{"compound": "Mg on Hf's site near the interface of monoclinic HfO2(001) on amorphous SiO2", "system": "depth 1.2 Å into m-HfO2 measured from interface 2, 7 O neighbours", "method": "HISS", "remark": "one site in one model; involves a charge at which the stack's own anions bond to each other; the same calculation in HSE06 missed its lab check", "transition level above valence band of monoclinic HfO2 (+2/0) [eV]": 1.92, "transition level above valence band of monoclinic HfO2 (0/-1) [eV]": 2.27}